DFT results

harmonic transition-state theory on rev-vdW-DF2 predicts that the surface step H2O* + I* → HI* + OH* on the (110) face of tungsten (remark: this method missed its lab check on barriers) has a log10 of the site-normalized forward rate constant in s⁻¹ at unit coverages, 200 °C of 0.7, a log10 of the site-normalized forward rate constant in s⁻¹ at unit coverages, 300 °C of 2.7, a log10 of the site-normalized forward rate constant in s⁻¹ at unit coverages, 400 °C of 4.0 and a log10 of the reverse rate coefficient in s⁻¹ per surface site at 300 °C, for unit coverages of the reacting species of 11.6.

harmonic transition-state theory on RPBE//rev-vdW-DF2 gives the surface step CH2CH* + O* → C2H2* + OH* on the (10-15) face of ruthenium a log10 of the site-normalized forward rate constant in s⁻¹ at unit coverages, 200 °C of -1.3, a log10 of the site-normalized forward rate constant in s⁻¹ at unit coverages, 300 °C of 1.2, a log10 of the site-normalized forward rate constant in s⁻¹ at unit coverages, 400 °C of 3.0 and a log10 of the reverse rate coefficient in s⁻¹ per surface site at 300 °C, for unit coverages of the reacting species of -1.4.

harmonic transition-state theory on rev-vdW-DF2 gives the reaction RuH(PF3)* → Ru(PF3)* + H* on Ru/Si-terminated CsCl-type RuSi(110) (remark: this method missed its lab check on barriers) a log10(kf/s⁻¹) at 200 °C of 7.3, a log10(kf/s⁻¹) at 300 °C of 8.4, a log10(kf/s⁻¹) at 400 °C of 9.1 and a log10 of the reverse rate coefficient in s⁻¹ per surface site at 300 °C, for unit coverages of the reacting species of 12.1.

harmonic transition-state theory on r2SCAN+rVV10//rev-vdW-DF2 gives the dissociation of adsorbed Al(CH3)2F into adsorbed Al(CH3)2 and F on the Al/Rh-terminated RhAl(110) surface (remark: the same calculation in rev-vdW-DF2 missed its lab check on barriers) a log10(kf/s⁻¹) at 200 °C of 3.5, a log10(kf/s⁻¹) at 300 °C of 5.4, a log10(kf/s⁻¹) at 400 °C of 6.8, a log10 of the reverse rate coefficient in s⁻¹ per surface site at 300 °C, for unit coverages of the reacting species of 11.5 and a log₁₀ of the surface reaction probability per collision from the gas phase at 300 °C of 0.0.

harmonic transition-state theory on optB88-vdW//rev-vdW-DF2 gives the loss of SiCl3 from cyclo[C(CH2CH3)(SiCl3)CHCHCHCH](a) to give EtCp(a) + SiCl3(a) on NiSi (Ni/Si-terminated (111) surface) (remark: the same calculation in rev-vdW-DF2 missed its lab check on barriers; a lower path, on which other bonds change too, may exist) a log10(kf/s⁻¹) at 200 °C of -1.8, a log10(kf/s⁻¹) at 300 °C of 1.3, a log10(kf/s⁻¹) at 400 °C of 3.5, a log10 of the reverse rate coefficient in s⁻¹ per surface site at 300 °C, for unit coverages of the reacting species of -10.9 and a log₁₀ of the surface reaction probability per collision from the gas phase at 300 °C of -3.7.

harmonic transition-state theory on rev-vdW-DF2 gives the reaction CH3NC* → CH2NC* + H* on Cu(111) (remark: this method missed its lab check on barriers) a log10(kf/s⁻¹) at 200 °C of -1.5, a log10(kf/s⁻¹) at 300 °C of 0.9, a log10(kf/s⁻¹) at 400 °C of 2.6 and a log10 of the reverse rate coefficient in s⁻¹ per surface site at 300 °C, for unit coverages of the reacting species of 7.4.

harmonic transition-state theory on optB88-vdW//rev-vdW-DF2 gives *MoO2F → *MoO2 + *F over Mo(110) (remark: the same calculation in rev-vdW-DF2 missed its lab check on barriers) a log10(kf/s⁻¹) at 200 °C of 5.4, a log10(kf/s⁻¹) at 300 °C of 6.5, a log10(kf/s⁻¹) at 400 °C of 7.3 and a log10 of the reverse rate coefficient in s⁻¹ per surface site at 300 °C, for unit coverages of the reacting species of 7.7.

harmonic transition-state theory on rev-vdW-DF2 gives the reaction SiH2F2* → SiH2F* + F* on Si-terminated Mo3Si(110) (remark: this method missed its lab check on barriers) a log10(kf/s⁻¹) at 200 °C of 5.7, a log10(kf/s⁻¹) at 300 °C of 6.9, a log10(kf/s⁻¹) at 400 °C of 7.8, a log10 of the reverse rate coefficient in s⁻¹ per surface site at 300 °C, for unit coverages of the reacting species of 10.5 and a log₁₀ of the surface reaction probability per collision from the gas phase at 300 °C of 0.0.

harmonic transition-state theory on r2SCAN+rVV10//rev-vdW-DF2 predicts that the reaction Ir(MeCp)(chd)* + O* → Ir(cyclo[CH2CHCHCHCHCH])(MeCp)* + OH* on Ir(111) (chd: 1,3-cyclohexadiene) (remark: the same calculation in rev-vdW-DF2 missed its lab check on barriers) has a log10 of the site-normalized forward rate constant in s⁻¹ at unit coverages, 200 °C of -1.4, a log10 of the site-normalized forward rate constant in s⁻¹ at unit coverages, 300 °C of 1.3, a log10 of the site-normalized forward rate constant in s⁻¹ at unit coverages, 400 °C of 3.2 and a log10 of the reverse rate coefficient in s⁻¹ per surface site at 300 °C, for unit coverages of the reacting species of -22.4.

harmonic transition-state theory on RPBE//rev-vdW-DF2 predicts that the reaction Ni(CH3CH(CH3)NC(CH3)NC(CH3)CH3)(iPr-amd)* → Ni(iPr-amd)* + CH3CH(CH3)NC(CH3)NC(CH3)CH3* on Al/Ni-terminated NiAl(110) (iPr-amd: N,N'-diisopropylacetamidinate) has a log10(kf/s⁻¹) at 200 °C of 8.0, a log10(kf/s⁻¹) at 300 °C of 9.1, a log10(kf/s⁻¹) at 400 °C of 10.0 and a log10 of the reverse rate coefficient in s⁻¹ per surface site at 300 °C, for unit coverages of the reacting species of -1.8.

harmonic transition-state theory on RPBE//rev-vdW-DF2 gives the reaction Cu(dmap)2* → Cu(dmap)* + dmap* on Al-terminated θ-CuAl2(001) precovered with 1.6 dmap per nm² (1.83 nm² cell, dmap: 1-dimethylamino-2-propoxide) (remark: the layer rearranges into a higher form than its reference, and a lower one may exist; the surface itself rearranges; the barrier may be far too high, as the top wasn't joined to the reactant; no saddle, as the path falls straight to the products; may be too fast, as any rise to the separated fragments isn't counted) a log10(kf/s⁻¹) at 200 °C of -6.8, a log10(kf/s⁻¹) at 300 °C of -3.5 and a log10(kf/s⁻¹) at 400 °C of -1.2.

harmonic transition-state theory on RPBE//rev-vdW-DF2 gives AlH2(N(CH3)2)* → AlH(N(CH3)2)* + H* on Al/Ir-terminated IrAl(110) (remark: a bond is so stretched that an adsorbate may be little more than its pieces) a log10(kf/s⁻¹) at 200 °C of 12.5, a log10(kf/s⁻¹) at 300 °C of 12.7, a log10(kf/s⁻¹) at 400 °C of 12.8 and a log10 of the reverse rate coefficient in s⁻¹ per surface site at 300 °C, for unit coverages of the reacting species of 10.0.